WMo, (100) film, about 8 Å thick, with Ru for the outermost Mo by DFT-LDA -> N(E) within ~0.2 eV of EF 0.977 states/eV per atom
Ti5MoCu2 in I4/mmm, (100) surface, 8.9 Å film by r²SCAN -> N(E) within ~0.2 eV of EF 1.339 states/eV per atom
Mn₃Ta₂Hf, (110)-oriented film, approx. thickness 9 Å, Re instead of the outermost Mn by r²SCAN -> N(E) within ~0.2 eV of EF 0.769 states/eV per atom
AlAuV₄C₂ in P6̄m2, (112̄0) surface, 7.2 Å slab by EV93 -> N(E) within ~0.2 eV of EF 0.802 states/eV per atom